Computed values

| Crystal | Symmetry | Functional | Result | experiment |
|---|---|---|---|---|
| K6BiSbO8 | P2 | PBE | CBM effective mass 0.57 mₑ | - |
| LaTi2ScO6 | Cm | PBEsol | electronic density of states near the Fermi level (within about 0.2 eV) 0.367 states/eV per atom | - |
| zinc-blende AlN | - | MACE-MPA-0+D3(BJ) (machine-learned potential) | HV (empirical estimate) 17.87 GPa; polycrystalline longitudinal sound velocity 10.66 km/s; aggregate shear-wave velocity VS 6.043 km/s; θD from elastic constants 913.5 K | AlN (P63mc): longitudinal speed of sound = 10400 m/s, or 10.4 km/s (single crystal, thickness extensional mode); AlN (hexagonal, P63mc): Vickers hardness = 1200 kgf/mm²; AlN (wurtzite, P63mc): transverse speed of sound = 6333 m/s, or 6.333 km/s, Debye temperature = 1150 K |
| Co2PtPd3Ni6 | Pmm2 | MACE-MPA-0 (machine-learned potential) | atomic volume 12.6 Å³/atom | - |